| formula | symmetry | case | method | net magnetization [μ_B/atom] |
|---|---|---|---|---|
| MoVS2Se2 | P3m1 | under 4 GPa | HSE06+D3(BJ) | 0.2 |